First-principles data

product-side complex of the gas-phase protolysis Sb(N(CH<sub>3</sub>)<sub>2</sub>)3 + HCOOH = Sb(N(CH<sub>3</sub>)<sub>2</sub>)2(HCOO) + HN(CH<sub>3</sub>)<sub>2</sub>, multiplicity: singlet by ωB97X-D3(BJ) => H–N distance (bond formed in the reaction) 1.01 angstrom, H-N Mayer bond order (bond formed by the reaction) 0.96
gas-phase addition Mo((CH3)3CN)2Cl2 + N2H4 → Mo((CH3)3CNH)((CH3)3CN)(NH2NH)Cl2 by ωB97X-D3(BJ) => internuclear distance R(H-N) of the ruptured bond in the reaction product 3.55 angstrom, MBO of the broken H–N bond in the product 0.00, d(Mo–N) of the new bond in the product 2.04 angstrom, Mo–N Mayer bond order in the product (new bond) 1.47, d(H–N) of the new bond in the product 1.02 angstrom, H–N Mayer bond order in the product (new bond) 0.93
transition state of the gas-phase protolysis Hf(N(CH3)2)4 + H2O2 → Hf(N(CH3)2)3(OOH) + HN(CH3)2, reaction path with 2S+1 = 1 by ωB97X-D3(BJ) => distance between the H and N atoms of the bond being made 1.29 angstrom, Mayer's bond order for the nascent hydrogen-nitrogen bond 0.44
product-side complex of the gas-phase protolysis Hf(N(CH<sub>3</sub>)<sub>2</sub>)4 + N<sub>2</sub>H<sub>4</sub> = Hf(N(CH<sub>3</sub>)<sub>2</sub>)3(NH<sub>2</sub>NH) + HN(CH<sub>3</sub>)<sub>2</sub>, multiplicity: singlet by ωB97X-D3(BJ) => H–N distance (bond formed in the reaction) 1.01 angstrom, H-N Mayer bond order (bond formed by the reaction) 0.94
precursor complex for gas-phase protolysis, V(N(CH<sub>3</sub>)<sub>2</sub>)4 + CH<sub>3</sub>OH → V(N(CH<sub>3</sub>)<sub>2</sub>)3(CH<sub>3</sub>O) + HN(CH<sub>3</sub>)<sub>2</sub>, doublet spin state by ωB97X-D3(BJ) => H–N distance (bond formed in the reaction) 1.90 angstrom, H-N Mayer bond order (bond formed by the reaction) 0.06
the transition state of the gas-phase protolysis Ti(N(CH3)2)2Cl2 + N2H4 → Ti(N(CH3)2)(NH2NH)Cl2 + HN(CH3)2, singlet path by ωB97X-D3(BJ) => distance between the H and N atoms of the bond being made 1.40 angstrom, Mayer's bond order for the nascent hydrogen-nitrogen bond 0.35
the transition state of the gas-phase protolysis Zr(N(CH3)2)4 + CH3OH → Zr(N(CH3)2)3(CH3O) + HN(CH3)2, singlet path by ωB97X-D3(BJ) => distance between the H and N atoms of the bond being made 1.48 angstrom, Mayer's bond order for the nascent hydrogen-nitrogen bond 0.24
transition state of the gas-phase protolysis V(N(CH3)2)4 + N2H4 → V(N(CH3)2)3(NH2NH) + HN(CH3)2, along the doublet reaction coordinate by ωB97X-D3(BJ) => distance between the H and N atoms of the bond being made 1.21 angstrom, Mayer's bond order for the nascent hydrogen-nitrogen bond 0.54
the product complex of the gas-phase protolysis Hf(N(CH3)2)4 + CH3OH → Hf(N(CH3)2)3(CH3O) + HN(CH3)2, singlet by ωB97X-D3(BJ) => H–N distance (bond formed in the reaction) 1.02 angstrom, H-N Mayer bond order (bond formed by the reaction) 0.95
reactant complex of the gas-phase protolysis Sc(N(CH3)2)3 + HI → Sc(N(CH3)2)2I + HN(CH3)2, multiplicity: singlet by ωB97X-D3(BJ) => H–N distance (bond formed in the reaction) 4.59 angstrom, H-N Mayer bond order (bond formed by the reaction) 0.02
product complex of the gas-phase protolysis Ta(N(CH3)2)5 + CH3CH(CH3)OH → Ta(CH3CH(CH3)O)(N(CH3)2)4 + HN(CH3)2, multiplicity: singlet by ωB97X-D3(BJ) => H–N distance (bond formed in the reaction) 1.02 angstrom, H-N Mayer bond order (bond formed by the reaction) 0.93
product complex of the gas-phase protolysis Nb((CH3)3CN)(N(CH3)2)3 + H2O2 → Nb((CH3)3CN)(N(CH3)2)2(OOH) + HN(CH3)2, multiplicity: singlet by ωB97X-D3(BJ) => H–N distance (bond formed in the reaction) 1.02 angstrom, H-N Mayer bond order (bond formed by the reaction) 0.95